DFT results

| formula | symmetry | theory | result |
|---|---|---|---|
| NaLa2RuO6 | P21/c | r2SCAN | incompressibility 116 GPa |
| GeV$_3$O$_9$ | Cc, No. 9 | r2SCAN+U | energy lowering from the most stable collinear to a spiral spin structure 0.0 meV per magnetic atom; relative reduction in the energy cost of a spin twist due to competing magnetic couplings 15 %; deviation from collinearity of the nearest mutually rotated spins in the spin spiral 0.00 degrees; spin-spiral rotation angle per unit length 0 ° per nm |